Calculated properties

With r2SCAN on HSE06 geometries, we obtain for Mg on Ga's site next to interstitial F in wurtzite GaN [P63mc] (charge -1, spin 1/2, about Cs symmetry, nucleus: Ga with 4 N at 1.89 to 1.96 Å, 1.89 Å from the atom with the most spin) (remark: the isotropic part lacks core polarization; in a test radical the isotropic part was over 25% off the all-electron value) an isotropic ⁶⁹Ga hyperfine coupling a of -102 MHz and an axial ⁶⁹Ga hyperfine coupling b (A∥ = a + 2b) of 2.61 MHz. Calculations on Be on Ga's site next to In on Ga's site in beta-Ga2O3 [C2/m] (charge +1, spin 1, on the Ga site with 4 O at a mean 1.84 Å and the Ga site with 6 O at a mean 2.00 Å, about C1 symmetry, nucleus: Ga with 6 O at 1.91 to 2.11 Å, 4.19 Å from the atom with the most spin) with HSE06 hybrid DFT (remark: the isotropic part lacks core polarization) yield an isotropic ⁶⁹Ga hyperfine coupling a of -16.4 MHz and an axial ⁶⁹Ga hyperfine coupling b (A∥ = a + 2b) of -0.17 MHz.